Simulation summary

AlBaPdSi2 in I-4m2 / r²SCAN+rVV10 / near-Fermi-level density of states (DOS, window half-width ≈ 0.2 eV): 0.273 states/eV per atom
CoNiP in P-62m, on the lattice of RhNiP / OFR2 / near-Fermi-level density of states (DOS, window half-width ≈ 0.2 eV): 0.708 states/eV per atom / spin polarisation of the electronic states near the Fermi level: -15.97 % / maximum atom-resolved spin moment: 0.083 Bohr magnetons
Ru4Sc3V in P4/mmm / LDA (VWN) / near-Fermi-level density of states (DOS, window half-width ≈ 0.2 eV): 0.524 states/eV per atom
CuIrSi2Zn4 in P-6m2 / DFT (LDA) / near-Fermi-level density of states (DOS, window half-width ≈ 0.2 eV): 0.280 states/eV per atom
AgGa2V in P4/mmm / HISS+SOC / near-Fermi-level density of states (DOS, window half-width ≈ 0.2 eV): 0.276 states/eV per atom
ruthenium monoboride in P-6m2, +2% biaxial strain in the (10-10) plane / hybrid DFT (HSE06) / near-Fermi-level density of states (DOS, window half-width ≈ 0.2 eV): 0.207 states/eV per atom / mean Fermi speed: 8.543 10⁵ m/s / elastic strain energy: 17.73 meV/atom / average in-plane stress (σ_xx + σ_yy)/2 (tensile > 0): 14.04 GPa
CoZr5 in P4/mmm, +3% shear strain between [100] and [001] / hybrid DFT (HSE06) / near-Fermi-level density of states (DOS, window half-width ≈ 0.2 eV): 0.786 states/eV per atom / elastic strain energy: 2.887 meV/atom / σ_shear: 1.544 GPa
B2FeIrSr in I-4m2 / DFT-PBEsol / near-Fermi-level density of states (DOS, window half-width ≈ 0.2 eV): 0.688 states/eV per atom / spin polarisation of the electronic states near the Fermi level: -38.10 % / maximum atom-resolved spin moment: 0.451 Bohr magnetons
Nb3Se in Pm-3n / DFT (LDA) / near-Fermi-level density of states (DOS, window half-width ≈ 0.2 eV): 0.614 states/eV per atom
Hf2ZrPt in P4/mmm / rSCAN / near-Fermi-level density of states (DOS, window half-width ≈ 0.2 eV): 0.806 states/eV per atom / mean Fermi speed: 3.602 10⁵ m/s
Cu2SbSn in R-3m / WC / near-Fermi-level density of states (DOS, window half-width ≈ 0.2 eV): 0.405 states/eV per atom / mean Fermi speed: 11.25 10⁵ m/s
InTa3 in Cmmm / hybrid DFT (HSE06) / near-Fermi-level density of states (DOS, window half-width ≈ 0.2 eV): 0.637 states/eV per atom / mean Fermi speed: 4.722 10⁵ m/s
AlFe2Zr2 in Immm, +3% uniaxial strain along [100] / revTPSS / near-Fermi-level density of states (DOS, window half-width ≈ 0.2 eV): 0.722 states/eV per atom
CNTaTi in R3m / DFT-PBEsol / near-Fermi-level density of states (DOS, window half-width ≈ 0.2 eV): 0.327 states/eV per atom / mean Fermi speed: 6.841 10⁵ m/s / direction-averaged Drude plasma frequency: 6.842 eV / bare in-plane plasma frequency ω_p,ab: 7.454 eV / ħω_p,c: 5.415 eV / ⟨ρλ⟩ (orientational average): 8.207 10⁻¹⁶ Ω m²
FeNiPt2 in P4/mmm / HSEsol / near-Fermi-level density of states (DOS, window half-width ≈ 0.2 eV): 0.287 states/eV per atom / spin polarisation of the electronic states near the Fermi level: -42.04 % / maximum atom-resolved spin moment: 3.730 Bohr magnetons
BaMgCu2P2 in P-3m1 / DFT-PBEsol / near-Fermi-level density of states (DOS, window half-width ≈ 0.2 eV): 0.108 states/eV per atom / Voigt–Reuss–Hill shear modulus: 44.54 GPa / isotropic Young's modulus in the Voigt–Reuss–Hill (VRH) scheme: 112.7 GPa / c11: 177.5 GPa / c12: 47.88 GPa / c13: 50.93 GPa
Zr4N2SbS in P-6m2 / hybrid DFT (HSE06) / near-Fermi-level density of states (DOS, window half-width ≈ 0.2 eV): 0.274 states/eV per atom
CuFe2Pd4Pt in Cmmm, at 8 GPa / DFT (r2SCAN) / near-Fermi-level density of states (DOS, window half-width ≈ 0.2 eV): 0.494 states/eV per atom / spin polarisation of the electronic states near the Fermi level: -37.09 % / maximum atom-resolved spin moment: 3.500 Bohr magnetons
AlRu2 in P-3m1 / hybrid DFT (HSE06) (remark: not the ground state) / near-Fermi-level density of states (DOS, window half-width ≈ 0.2 eV): 0.132 states/eV per atom / spin polarisation of the electronic states near the Fermi level: -14.74 % / maximum atom-resolved spin moment: 1.631 Bohr magnetons
ordered Cd0.5Zn0.5Ga3 in P4/mmm / DFT (r2SCAN) / near-Fermi-level density of states (DOS, window half-width ≈ 0.2 eV): 0.336 states/eV per atom
A15 Cr3Pt in Pm-3n, at 6 GPa / DFT-PBEsol / near-Fermi-level density of states (DOS, window half-width ≈ 0.2 eV): 1.433 states/eV per atom
C2TaV2 in R-3m / DFT (r2SCAN) / near-Fermi-level density of states (DOS, window half-width ≈ 0.2 eV): 0.499 states/eV per atom / direction-averaged Drude plasma frequency: 4.789 eV / bare in-plane plasma frequency ω_p,ab: 4.722 eV / ħω_p,c: 4.921 eV / ⟨ρλ⟩ (orientational average): 10.26 10⁻¹⁶ Ω m² / ρ_0λ within the basal plane: 10.46 10⁻¹⁶ Ω m²
MnPt in Pm-3m / DFT (LDA) (remark: not the ground state) / near-Fermi-level density of states (DOS, window half-width ≈ 0.2 eV): 0.778 states/eV per atom / mean Fermi speed: 4.736 10⁵ m/s / spin polarisation of the electronic states near the Fermi level: -29.47 % / maximum atom-resolved spin moment: 3.585 Bohr magnetons [experimental value: MnPt (tetragonal, P4/mmm): ordered moment 4.3 μB (for Mn, 290 K)]
AlBiLaO6Ru in R3, at 3 GPa / PBEsol+SOC / near-Fermi-level density of states (DOS, window half-width ≈ 0.2 eV): 0.444 states/eV per atom / maximum atom-resolved spin moment: 0.677 Bohr magnetons / largest orbital moment magnitude on any atom: 0.072 Bohr magnetons
BaMg4Ga2Si in P4/mmm / r²SCAN+SOC / near-Fermi-level density of states (DOS, window half-width ≈ 0.2 eV): 0.326 states/eV per atom
NiCo5 in P2/m / BEEF-vdW / near-Fermi-level density of states (DOS, window half-width ≈ 0.2 eV): 1.123 states/eV per atom / spin polarisation of the electronic states near the Fermi level: -75.22 % / maximum atom-resolved spin moment: 1.686 Bohr magnetons
Al2RhRu2Ti in P4mm / DFT (r2SCAN) / near-Fermi-level density of states (DOS, window half-width ≈ 0.2 eV): 0.312 states/eV per atom / direction-averaged Drude plasma frequency: 4.620 eV / bare in-plane plasma frequency ω_p,ab: 4.660 eV / ħω_p,c: 4.540 eV / ⟨ρλ⟩ (orientational average): 14.57 10⁻¹⁶ Ω m² / ρ_0λ within the basal plane: 15.20 10⁻¹⁶ Ω m²
W2Ta in Cmcm / HISS / near-Fermi-level density of states (DOS, window half-width ≈ 0.2 eV): 0.369 states/eV per atom
CO2Ta2W in Amm2 / DFT (LDA) / near-Fermi-level density of states (DOS, window half-width ≈ 0.2 eV): 0.532 states/eV per atom
gallium sesquisulfide in R-3c, on the lattice of Sc2S3 / DFT-PBEsol / near-Fermi-level density of states (DOS, window half-width ≈ 0.2 eV): 0.114 states/eV per atom
ordered Hf0.5Zr0.5TiAs in I4mm / DFT-PBEsol / near-Fermi-level density of states (DOS, window half-width ≈ 0.2 eV): 0.502 states/eV per atom / Voigt–Reuss–Hill shear modulus: 78.16 GPa / isotropic Young's modulus in the Voigt–Reuss–Hill (VRH) scheme: 200.1 GPa / c11: 220.1 GPa / c12: 133.5 GPa / c13: 93.66 GPa
Ni2YZn in R-3m / TPSS / near-Fermi-level density of states (DOS, window half-width ≈ 0.2 eV): 0.587 states/eV per atom / mean Fermi speed: 4.012 10⁵ m/s